Calculated properties

reaction 1/2 [RhCl(CO)2]2(g) + 1/6 SiH4(g) → Rh(s) + 1/6 SiCl2(g) + 2 CO(g) + 2/3 HCl(g) by ωB97M(2) with measured sublimation enthalpies (remark: the same calculation in ωB97M-V missed its lab check) → reaction enthalpy at 298 K 1.15 eV
reaction 5 MoO2Cl2(g) + 3 SiCl4(g) + 21 H2(g) → Mo5Si3(s) + 22 HCl(g) + 10 H2O(g) by CCSD(T) with measured sublimation enthalpies and rev-vdW-DF2's formation energy of the solid → reaction enthalpy at 298 K 2.03 eV
reaction Ni(EtCp)2(g) + 2 SiH3N(CH3)2(g) → NiSi2(s) + 2 cyclo[C(CHCH3)CHCHCHCH](g) + 2 HN(CH3)2(g) + 3 H2(g) by ωB97M(2) with measured sublimation enthalpies and rev-vdW-DF2's formation energy of the solid (remark: the same calculation in ωB97M-V missed its lab check) → reaction enthalpy at 298 K 1.75 eV
reaction 13 AlH(CH3)2(g) + [NiCl2]2(g) → Ni2Al3(s) + 6 Al(CH3)3(g) + 4 Al(CH3)2Cl(g) + 13/2 H2(g) by ωB97M(2) with measured sublimation enthalpies and rev-vdW-DF2's formation energy of the solid (remark: the same calculation in ωB97M-V missed its lab check) → reaction enthalpy at 298 K -14.09 eV
reaction Cu(hfac)2(g) + 4 [AlH(CH3)2]2(g) → CuAl2(s) + 2 AlH2(hfac)(g) + 4 Al(CH3)3(g) + 4 CH4(g), hfac: hexafluoroacetylacetonate by ωB97M-V with measured sublimation enthalpies and rev-vdW-DF2's formation energy of the solid (remark: this method missed its lab check) → reaction enthalpy at 298 K -3.23 eV
reaction Ru(acac)2(CO)2(g) + 1/2 Si2H6(g) → Ru(s) + SiH3OC(CH3)(CHC(CH3)(O))(g) + 7/2 CHCOH(g) + 1/4 O2(g), acac: acetylacetonate by CCSD(T) with measured sublimation enthalpies → reaction enthalpy at 298 K 10.46 eV
reaction TiCpCl3(g) + 7/2 SiH2I2(g) → TiSi2(s) + 3/2 SiCl2(g) + 5/2 C2H2(g) + 7/2 H2(g) + 7 I(g) by ωB97M-V with measured sublimation enthalpies and rev-vdW-DF2's formation energy of the solid (remark: this method missed its lab check) → reaction enthalpy at 298 K 18.25 eV
reaction Ir(EtCp)(chd)(g) + 9/2 CH3OH(g) → Ir(s) + 13/2 C2H4(g) + 9/2 HCHO(g), chd: 1,3-cyclohexadiene by ωB97M(2) with measured sublimation enthalpies (remark: the same calculation in ωB97M-V missed its lab check) → reaction enthalpy at 298 K 6.82 eV
the reaction Ti(C6H6)2(g) + SiCl4(g) + 2 H2(g) → TiSi(s) + 2 C6H6(g) + 4 HCl(g) by ωB97M(2) with measured sublimation enthalpies and rev-vdW-DF2's formation energy of the solid (remark: the same calculation in ωB97M-V missed its lab check) → reaction enthalpy at 298 K 1.37 eV
reaction NbH3Cp2(g) + 4 SiH3Cl(g) → NbSi2(s) + 2 CpH(g) + 2 SiH2Cl2(g) + 9/2 H2(g) by ωB97M(2) with measured sublimation enthalpies and rev-vdW-DF2's formation energy of the solid (remark: the same calculation in ωB97M-V missed its lab check) → reaction enthalpy at 298 K -0.93 eV
the reaction Cu(hfac)2(g) + 2 Al(CH3)3(g) + 21/2 H2(g) → CuAl(s) + Al(hfac)(CH3)2(g) + CH3CCH(g) + C2H4(g) + 4 CH4(g) + 2 H2O(g) + 6 HF(g), hfac: hexafluoroacetylacetonate by ωB97M-V with measured sublimation enthalpies and rev-vdW-DF2's formation energy of the solid (remark: this method missed its lab check) → reaction enthalpy at 298 K -8.00 eV
reaction Sc(MeCp)3(g) + SiH3Cl(g) → ScSi(s) + 3 cyclo[C(CH2)CHCHCHCH](g) + 5/2 H2(g) + HCl(g) by CCSD(T) with measured sublimation enthalpies and rev-vdW-DF2's formation energy of the solid → reaction enthalpy at 298 K 6.00 eV
the reaction Co2(CO)8(g) + SiH2I2(g) → Co2Si(s) + 8 CO(g) + 2 HI(g) by ωB97M-V with measured sublimation enthalpies and rev-vdW-DF2's formation energy of the solid (remark: this method missed its lab check) → reaction enthalpy at 298 K 0.43 eV
the reaction WH2Cp2(g) + 10 H2O2(g) → W(s) + 10 CO2(g) + 16 H2(g) by ωB97M-V with measured sublimation enthalpies (remark: this method missed its lab check) → reaction enthalpy at 298 K -28.94 eV